Crystal & Case & Method & Remark & Result & experiment \\
\hline
Cr adatom defect in free-standing monolayer MoSe2 (2H phase) & - & rev-vdW-DF2 & such values missed their lab check & transition level ε(+/0) measured from the VBM 0.75 eV; transition level ε(+/0) measured down from the CBM 0.74 eV; ε(+1/0) vs. vacuum -4.78 eV & - \\
beta-silicon nitride & point defect P_Si, spin state with total moment 1 μB for defect charge -2 and 0 μB for defect charge -3 & HSE06 hybrid DFT & it has rearranged away from the named sites; one charge is never the lowest (negative U) & transition level ε(2-/3-) measured from the VBM 4.68 eV; transition level ε(2-/3-) measured down from the CBM 1.09 eV & - \\
an adatom of Se on free-standing monolayer 1T-ZrSe2 & - & HSE06 hybrid DFT & the defect holds the carrier little better than the perfect sheet does; the carrier is lower when delocalised; one charge is never the lowest in HSE06 (negative U); such values missed their lab check & transition level ε(+/0) measured from the VBM -0.31 eV; transition level ε(+/0) measured down from the CBM 1.52 eV; ε(+1/0) vs. vacuum -6.49 eV & - \\
alpha-gallium nitride & point defect Zn_Ga & HSE06 hybrid DFT & the host's gap may be too narrow; not checked against measurements & transition level ε(0/-) measured from the VBM 0.30 eV; transition level ε(0/-) measured down from the CBM 2.91 eV & GaN (P63mc): defect level above the valence band = 0.65 eV (for Zn, acceptor, one of several Zn levels), defect level above the valence band = 1.02 eV (for Zn, acceptor, one of several Zn levels) \\